Simulation summary

At the DFT-PBEsol level, Pb2Cd3SeTe4 (I4mm, tetragonal) shows a volume of 28.8 Å³ per atom. According to r²SCAN+rVV10, C5FeO5 (C2/c) (+2% biaxial strain in the (001) plane) has an energy relative to the unstrained cell of 0.579 meV/atom and a mean in-plane stress, positive in tension of 0.275 GPa. At the M06-SX level, Sn3Pb3Se5Te (P3m1) shows a calculated band gap of 0.23 eV. At the DFT-PBEsol level, LaPtSn2Si (I4mm, tetragonal) (on the lattice of LaPtGe2Si) shows a density of states within about 0.2 eV of the Fermi level of 0.280 states/eV per atom.